Computed values

ωB97M-V with measured sublimation enthalpies and rev-vdW-DF2's formation energy of the solid predicts that the reaction Co(tmeda)Cl2(g) + 5/3 Al(CH3)3(g) → CoAl(s) + 2/3 AlCl3(g) + 9/2 C2H4(g) + 2 HCN(g) + 11/2 H2(g) (tmeda: tetramethylethylenediamine) (remark: this method missed its lab check) has a ΔrH(298 K) of 5.05 eV.
ωB97M(2) with measured sublimation enthalpies gives the reaction NiCp(NO)(g) + 5 O2(g) → Ni(s) + 5 CO2(g) + 3/2 H2(g) + 1/2 N2(g) + H2O(g) (remark: the same calculation in ωB97M-V missed its lab check) a ΔrH(298 K) of -23.59 eV.